According to rev-vdW-DF2, surface-bound cyclo-C(CH₃)CH₂CH₂CH₂CH on Si-terminated, (210)-oriented HfSi (unit cell with b < c < a) has a shortest bond from adsorbate C to surface Hf of 2.78 Å and a longest C-C bond length within the adsorbate of 1.54 Å.